| Compound | System | Method | Remark | Result |
|---|---|---|---|---|
| a-Si3N4 with NH2 and NH surface densities of 4.3 and 4.3 nm⁻² | band of the Si-N stretch of NH2 bonded to Si (mixed with the motion of the slab's own bonds; wag of NH2 bonded to Si; 6 modes per cell), cell covering 1.2 square nanometres | rev-vdW-DF2 | one small patch, and a learned potential made the glass | average length of the bonds undergoing the stretching vibration 1.743 Å |
| clean Si(111)-2×2 with adatoms | band of the antisymmetric Sn-H stretch of SnH3 bonded to Si (2 modes per cell) at the reacting site after the step SnH4(g) → SnH3* + H* (at an adatom and the nearest rest atom (bare Si and bare Si)), cell covering 1.5 square nanometres | rev-vdW-DF2 | the product may have lower forms | average length of the bonds undergoing the stretching vibration 1.727 Å |
| a-SiO2 surface at a coverage of 4.1 OH/nm² | band of the symmetric N-C stretch of CH3 bonded to N (mixed with the rock of CH3 bonded to N; one mode per cell) at the reacting site before the step O-H* + O-SiMe2(NMe2)* → (O)2SiMe2* + HNMe2 (earlier: SiMe2(NMe2)2 binds at O-H and loses NMe2 as HNMe2), cell covering 1.5 square nanometres | r2SCAN+rVV10 | one small patch, and a learned potential made the glass | average length of the bonds undergoing the stretching vibration 1.469 Å; Cartesian harmonic force constant k coupling the two atoms along their bond 18.8 eV/Å²; proportion of the band due to the named motion 37 % |
| hydroxylated monoclinic HfO2(-111), with 2.3 terminal OH and 2.3 bridging OH per nm² | band of the O-H stretch of hydrogen-bonded OH bonded to two Hf (the lower in wavenumber of 2 such; one mode per cell) at the reacting site before the step (O)2HfCl2* + H2O → (O)2HfCl(OH)* + HCl (earlier: HfCl4 binds at O-H and loses Cl as HCl, then the grafted group loses Cl as HCl to another O-H), 1.3 nm² cell | rev-vdW-DF2 | - | average length of the bonds undergoing the stretching vibration 1.007 Å |
| hydroxylated m-ZrO2(-111) with 2.3 terminal OH, 2.3 bridging OH and 2.3 adsorbed H2O per nm² | band of the O-H stretch of OH bonded to Zr (3 modes per cell), cell covering 1.3 square nanometres | GGA-PBEsol | - | average length of the bonds undergoing the stretching vibration 0.973 Å |
| Ge(100)-(2×1)-H phase with all dimers doubly occupied as H–Ge–Ge–H | band of the Ge-H stretch of GeH bonded to three Ge (3 modes per cell) at the reacting site after the step Ge-H* + Hf(NMe2)4 → Ge-Hf(NMe2)3* + HNMe2, cell covering 1.3 square nanometres | r2SCAN+rVV10 | the product may have lower forms | average length of the bonds undergoing the stretching vibration 1.547 Å; Cartesian harmonic force constant k coupling the two atoms along their bond 14.6 eV/Å² |
| bare Ru(0001) | band of the C-H stretch of CH3 bonded to Ru and Si (the 2nd highest in wavenumber of 3 such; one mode per cell) at the reacting site before the step Cl* + SiMe3* → SiMe3Cl (earlier: SiMe3Cl dissociates at its bond to Cl), 1.0 nm² cell | GGA-PBEsol | - | average length of the bonds undergoing the stretching vibration 1.152 Å |
| surface-hydroxylated α-Al2O3(0001) with bridge-bonded OH at an areal density of 15.3 nm⁻² | band of the O-H stretch of hydrogen-bonded OH bonded to two Al (the higher in wavenumber of 2 such; one mode per cell) at the reacting site after the step O-H* + SiMe3(NMe2) → O-SiMe3* + HNMe2, cell covering 1.4 square nanometres | r2SCAN+rVV10 | the product may have lower forms | average length of the bonds undergoing the stretching vibration 0.960 Å; Cartesian harmonic force constant k coupling the two atoms along their bond 48.6 eV/Å²; d(H···O) 2.02 Å |
| otherwise H-covered 3C-SiC(001)-2×1 | band of the Si-H stretch of SiH bonded to two C and Si (one mode per cell) at the reacting site before the step C2H2(g) → C2H2* (at the two atoms of one dimer (bare Si and bare Si)), cell covering 1.5 square nanometres | rev-vdW-DF2 | - | average length of the bonds undergoing the stretching vibration 1.494 Å |
| Si0.5Ge0.5(100)-(2×1), with one H on each dimer atom | band of the Mo-Cl stretch of Cl bonded to Mo (mixed with the skeletal bend at Mo bonded to Cl, two O and Si; one mode per cell) at the reacting site after the step Si-H* + MoO2Cl2 → Si-MoO2Cl* + HCl, 1.2 nm² cell | GGA-PBEsol | one random arrangement of the alloy; the product may have lower forms | average length of the bonds undergoing the stretching vibration 2.258 Å |
| AlN(10-10) with all Al on-top sites singly occupied by NH2 and all N on-top sites by H | band of the antisymmetric Hf-N stretch of N bonded to two C and Hf (mixed with the rock of CH3 bonded to N; one mode per cell) at the reacting site after the step N-H* + Hf(NMe2)4 → N-Hf(NMe2)3* + HNMe2, cell covering 0.9 square nanometres | rev-vdW-DF2 | the product may have lower forms | average length of the bonds undergoing the stretching vibration 2.093 Å |
| hydroxylated (0001) face of wurtzite-phase ZnO with bridging OH at an areal density of 5.6 nm⁻² | band of the Si-O stretch of O bonded to Si and two Zn (one mode per cell) at the reacting site after the step O-H* + SiMe3(NMe2) → O-SiMe3* + HNMe2, cell covering 1.1 square nanometres | GGA-PBEsol | the slab has an unscreened polarization field; the product may have lower forms | average length of the bonds undergoing the stretching vibration 1.643 Å |